Computed values

## Ba$_{4}$Cd$_{4}$P$_{4}$Br$_{3}$Cl in R3m, no. 160
rev-vdW-DF2 results
mixing energy relative to BaCdPCl and BaCdPBr in the R3m structure: 0.913 meV per atom